{"compound": "ScHfBe4C4", "space_group": "P-3m1", "method": "r2SCAN+rVV10", "shear modulus [GPa]": 177, "Young's modulus (Y) [GPa]": 412}
{"compound": "SrThB4C4", "space_group": "P4/m", "system": "non-spin-polarized", "method": "r2SCAN", "shear modulus [GPa]": 123, "Young's modulus (Y) [GPa]": 297}
{"compound": "Rb3Pt4Tl3", "space_group": "Cmmm", "method": "r2SCAN", "shear modulus [GPa]": 9, "Young's modulus (Y) [GPa]": 25}
{"compound": "monoclinic cobalt monogermanide", "space_group": "C2/m", "method": "r2SCAN", "shear modulus [GPa]": 96, "Young's modulus (Y) [GPa]": 241}
{"compound": "Ca2Ir2Hg", "space_group": "Immm", "method": "r2SCAN", "shear modulus [GPa]": 34, "Young's modulus (Y) [GPa]": 90}
{"compound": "V3Re3FeSi", "space_group": "R3m", "method": "r2SCAN", "shear modulus [GPa]": 141, "Young's modulus (Y) [GPa]": 358}
{"compound": "LaBC5", "space_group": "I41md", "method": "r2SCAN", "shear modulus [GPa]": 112, "Young's modulus (Y) [GPa]": 286}
{"compound": "Ra4Ba2Au3As3", "space_group": "P-3m1", "method": "r2SCAN+rVV10", "shear modulus [GPa]": 14, "Young's modulus (Y) [GPa]": 37}
{"compound": "RbZnScF6", "space_group": "F-43m", "method": "r2SCAN", "shear modulus [GPa]": 39, "Young's modulus (Y) [GPa]": 103}
{"compound": "CsCuThTe3", "space_group": "Cmcm", "method": "r2SCAN+rVV10", "shear modulus [GPa]": 15, "Young's modulus (Y) [GPa]": 37}
{"compound": "Sc2Ti3B4N3", "space_group": "P-3m1", "method": "PBE", "shear modulus [GPa]": 208, "Young's modulus (Y) [GPa]": 483}
{"compound": "Cs2RbRhF6", "space_group": "Fm-3m", "method": "r2SCAN", "shear modulus [GPa]": 16, "Young's modulus (Y) [GPa]": 41}